With r²SCAN shifted to the HSE06 gap, we obtain for Na2RbB6O10Br [Pnma, No. 62] a photon energy at which the direct absorption coefficient reaches 1 μm⁻¹ of 6.45 eV, a computed optical absorption onset relative to E_g of 0.06 eV, a photon energy at which the direct absorption coefficient reaches 10 μm⁻¹ of 7.25 eV, a direct absorption coefficient at 589 nm of 0.00 per μm and an ideal solar cell efficiency for a 0.5 μm thick absorber with direct absorption only of 0.0 %.

With r²SCAN+rVV10 shifted to the HSE06 gap, we obtain for C7H3NO4Pb [P21/c] a photon energy at which the direct absorption coefficient reaches 1 μm⁻¹ of 4.30 eV, a computed optical absorption onset relative to E_g of 0.21 eV, a photon energy at which the direct absorption coefficient reaches 10 μm⁻¹ of 4.46 eV, a direct absorption coefficient at 589 nm of 0.00 per μm and an ideal solar cell efficiency for a 0.5 μm thick absorber with direct absorption only of 0.0 %.

With r²SCAN+rVV10 shifted to the HSE06 gap, we obtain for C2H10F10N2Np2 [C2/c, No. 15] a photon energy at which the direct absorption coefficient reaches 1 μm⁻¹ of 3.91 eV, a computed optical absorption onset relative to E_g of 0.09 eV, a photon energy at which the direct absorption coefficient reaches 10 μm⁻¹ of 6.67 eV, a direct absorption coefficient at 589 nm of 0.00 per μm and an ideal solar cell efficiency for a 0.5 μm thick absorber with direct absorption only of 0.1 %.

With r²SCAN+rVV10 shifted to the HSE06 gap, we obtain for Tl2POF5 [I4mm, No. 107] a photon energy at which the direct absorption coefficient reaches 1 μm⁻¹ of 4.63 eV, a computed optical absorption onset relative to E_g of 0.01 eV, a photon energy at which the direct absorption coefficient reaches 10 μm⁻¹ of 5.76 eV, a direct absorption coefficient at 589 nm of 0.00 per μm and an ideal solar cell efficiency for a 0.5 μm thick absorber with direct absorption only of 0.0 %.

Calculations on C8H15Cl3N2O4 [P2_1, No. 4] with r²SCAN+rVV10 shifted to the HSE06 gap yield a photon energy at which the direct absorption coefficient reaches 1 μm⁻¹ of 5.94 eV, a computed optical absorption onset relative to E_g of 0.05 eV, a photon energy at which the direct absorption coefficient reaches 10 μm⁻¹ of 6.47 eV, a direct absorption coefficient at 589 nm of 0.00 per μm and an ideal solar cell efficiency for a 0.5 μm thick absorber with direct absorption only of 0.0 %.

With r²SCAN shifted to the HSE06 gap, we obtain for ScLi3Se3 [R-3, No. 148] a photon energy at which the direct absorption coefficient reaches 1 μm⁻¹ of 3.24 eV, a computed optical absorption onset relative to E_g of 0.38 eV, a photon energy at which the direct absorption coefficient reaches 10 μm⁻¹ of 3.54 eV, a direct absorption coefficient at 589 nm of 0.00 per μm and an ideal solar cell efficiency for a 0.5 μm thick absorber with direct absorption only of 2.3 %.

With r²SCAN+rVV10 shifted to the HSE06 gap, we obtain for C13H15Cl2NO [P2_1, No. 4] a photon energy at which the direct absorption coefficient reaches 1 μm⁻¹ of 5.28 eV, a computed optical absorption onset relative to E_g of 0.12 eV, a photon energy at which the direct absorption coefficient reaches 10 μm⁻¹ of 5.57 eV, a direct absorption coefficient at 589 nm of 0.00 per μm and an ideal solar cell efficiency for a 0.5 μm thick absorber with direct absorption only of 0.0 %.

With r²SCAN shifted to the HSE06 gap, we obtain for LaOF [Pnma] a photon energy at which the direct absorption coefficient reaches 1 μm⁻¹ of 6.56 eV, a computed optical absorption onset relative to E_g of 0.06 eV, a photon energy at which the direct absorption coefficient reaches 10 μm⁻¹ of 6.63 eV, a direct absorption coefficient at 589 nm of 0.00 per μm and an ideal solar cell efficiency for a 0.5 μm thick absorber with direct absorption only of 0.0 %.

With r²SCAN+U shifted to the HSE06 gap, we obtain for CeLi2KI6 [R3, No. 146] a photon energy at which the direct absorption coefficient reaches 1 μm⁻¹ of 4.64 eV, a computed optical absorption onset relative to E_g of 0.49 eV, a photon energy at which the direct absorption coefficient reaches 10 μm⁻¹ of 5.55 eV, a direct absorption coefficient at 589 nm of 0.00 per μm and an ideal solar cell efficiency for a 0.5 μm thick absorber with direct absorption only of 0.0 %.

Calculations on AlLi5O4 [Pbca, No. 61] with r²SCAN shifted to the HSE06 gap yield a photon energy at which the direct absorption coefficient reaches 1 μm⁻¹ of 6.78 eV, a computed optical absorption onset relative to E_g of 0.15 eV, a photon energy at which the direct absorption coefficient reaches 10 μm⁻¹ of 7.19 eV, a direct absorption coefficient at 589 nm of 0.00 per μm and an ideal solar cell efficiency for a 0.5 μm thick absorber with direct absorption only of 0.0 %.

Calculations on C15H8ClNO2 [P-1, No. 2] with r²SCAN+rVV10 shifted to the HSE06 gap yield a photon energy at which the direct absorption coefficient reaches 1 μm⁻¹ of 3.33 eV, a computed optical absorption onset relative to E_g of 0.07 eV, a photon energy at which the direct absorption coefficient reaches 10 μm⁻¹ of 3.41 eV, a direct absorption coefficient at 589 nm of 0.00 per μm and an ideal solar cell efficiency for a 0.5 μm thick absorber with direct absorption only of 2.0 %.

Calculations on Sr2Cs3I2Cl5 [I4/mmm, No. 139] with r²SCAN+rVV10 shifted to the HSE06 gap yield a photon energy at which the direct absorption coefficient reaches 1 μm⁻¹ of 5.32 eV, a computed optical absorption onset relative to E_g of 0.06 eV, a photon energy at which the direct absorption coefficient reaches 10 μm⁻¹ of 6.12 eV, a direct absorption coefficient at 589 nm of 0.00 per μm and an ideal solar cell efficiency for a 0.5 μm thick absorber with direct absorption only of 0.0 %.

With r²SCAN shifted to the HSE06 gap, we obtain for TlPTeO5 [P-1, No. 2] a photon energy at which the direct absorption coefficient reaches 1 μm⁻¹ of 4.85 eV, a computed optical absorption onset relative to E_g of 0.20 eV, a photon energy at which the direct absorption coefficient reaches 10 μm⁻¹ of 5.19 eV, a direct absorption coefficient at 589 nm of 0.00 per μm and an ideal solar cell efficiency for a 0.5 μm thick absorber with direct absorption only of 0.0 %.

With r²SCAN shifted to the HSE06 gap, we obtain for LaGdHf2O7 [Imma] a photon energy at which the direct absorption coefficient reaches 1 μm⁻¹ of 5.66 eV, a computed optical absorption onset relative to E_g of 0.18 eV, a photon energy at which the direct absorption coefficient reaches 10 μm⁻¹ of 6.61 eV, a direct absorption coefficient at 589 nm of 0.00 per μm and an ideal solar cell efficiency for a 0.5 μm thick absorber with direct absorption only of 0.0 %.

Calculations on ScTlLi2Cl6 [R-3, No. 148] with r²SCAN+rVV10 shifted to the HSE06 gap yield a photon energy at which the direct absorption coefficient reaches 1 μm⁻¹ of 5.13 eV, a computed optical absorption onset relative to E_g of 0.32 eV, a photon energy at which the direct absorption coefficient reaches 10 μm⁻¹ of 5.19 eV, a direct absorption coefficient at 589 nm of 0.00 per μm and an ideal solar cell efficiency for a 0.5 μm thick absorber with direct absorption only of 0.0 %.

With r²SCAN shifted to the HSE06 gap, we obtain for BaGa2O4 [Ama2] a photon energy at which the direct absorption coefficient reaches 1 μm⁻¹ of 4.89 eV, a computed optical absorption onset relative to E_g of 0.08 eV, a photon energy at which the direct absorption coefficient reaches 10 μm⁻¹ of 5.58 eV, a direct absorption coefficient at 589 nm of 0.00 per μm and an ideal solar cell efficiency for a 0.5 μm thick absorber with direct absorption only of 0.0 %.

With r²SCAN+rVV10 shifted to the HSE06 gap, we obtain for Mg3Si2O9H4 [P31m, No. 157] a photon energy at which the direct absorption coefficient reaches 1 μm⁻¹ of 6.32 eV, a computed optical absorption onset relative to E_g of 0.04 eV, a photon energy at which the direct absorption coefficient reaches 10 μm⁻¹ of 8.76 eV, a direct absorption coefficient at 589 nm of 0.00 per μm and an ideal solar cell efficiency for a 0.5 μm thick absorber with direct absorption only of 0.0 %.

With r²SCAN shifted to the HSE06 gap, we obtain for AlGeO3 [P-31m, No. 162] a photon energy at which the direct absorption coefficient reaches 1 μm⁻¹ of 5.07 eV, a computed optical absorption onset relative to E_g of 0.03 eV, a photon energy at which the direct absorption coefficient reaches 10 μm⁻¹ of 6.01 eV, a direct absorption coefficient at 589 nm of 0.00 per μm and an ideal solar cell efficiency for a 0.5 μm thick absorber with direct absorption only of 0.0 %.

Calculations on C13H13NOSe [P-1, No. 2] with r²SCAN+rVV10 shifted to the HSE06 gap yield a photon energy at which the direct absorption coefficient reaches 1 μm⁻¹ of 3.28 eV, a computed optical absorption onset relative to E_g of 0.08 eV, a photon energy at which the direct absorption coefficient reaches 10 μm⁻¹ of 3.34 eV, a direct absorption coefficient at 589 nm of 0.00 per μm and an ideal solar cell efficiency for a 0.5 μm thick absorber with direct absorption only of 2.4 %.

With r²SCAN shifted to the HSE06 gap, we obtain for Rb2Pu3O8(TeO3)2 [P-1] a photon energy at which the direct absorption coefficient reaches 1 μm⁻¹ of 2.86 eV, a computed optical absorption onset relative to E_g of 0.00 eV, a photon energy at which the direct absorption coefficient reaches 10 μm⁻¹ of 3.47 eV, a direct absorption coefficient at 589 nm of 0.00 per μm and an ideal solar cell efficiency for a 0.5 μm thick absorber with direct absorption only of 6.0 %.

With r²SCAN+rVV10 shifted to the HSE06 gap, we obtain for Ba2OS [R-3m] a photon energy at which the direct absorption coefficient reaches 1 μm⁻¹ of 3.19 eV, a computed optical absorption onset relative to E_g of 0.15 eV, a photon energy at which the direct absorption coefficient reaches 10 μm⁻¹ of 3.65 eV, a direct absorption coefficient at 589 nm of 0.00 per μm and an ideal solar cell efficiency for a 0.5 μm thick absorber with direct absorption only of 2.7 %.

Calculations on NaLi2TlCl6 [R3] with r²SCAN shifted to the HSE06 gap yield a photon energy at which the direct absorption coefficient reaches 1 μm⁻¹ of 3.60 eV, a computed optical absorption onset relative to E_g of 0.05 eV, a photon energy at which the direct absorption coefficient reaches 10 μm⁻¹ of 3.83 eV, a direct absorption coefficient at 589 nm of 0.00 per μm and an ideal solar cell efficiency for a 0.5 μm thick absorber with direct absorption only of 0.9 %.

With r²SCAN+U shifted to the HSE06 gap, we obtain for VNbGaO6 [P4_2nm, No. 102] a photon energy at which the direct absorption coefficient reaches 1 μm⁻¹ of 3.15 eV, a computed optical absorption onset relative to E_g of 0.13 eV, a photon energy at which the direct absorption coefficient reaches 10 μm⁻¹ of 4.02 eV, a direct absorption coefficient at 589 nm of 0.00 per μm and an ideal solar cell efficiency for a 0.5 μm thick absorber with direct absorption only of 2.5 %.

Calculations on C6H3ClF3NO [P2_1/c, No. 14] with r²SCAN+rVV10 shifted to the HSE06 gap yield a photon energy at which the direct absorption coefficient reaches 1 μm⁻¹ of 4.08 eV, a computed optical absorption onset relative to E_g of 0.04 eV, a photon energy at which the direct absorption coefficient reaches 10 μm⁻¹ of 4.33 eV, a direct absorption coefficient at 589 nm of 0.00 per μm and an ideal solar cell efficiency for a 0.5 μm thick absorber with direct absorption only of 0.0 %.